According to DFT (r2SCAN), LiLa2O3H (space group Immm) has an enthalpy of formation of -2.79 eV/atom.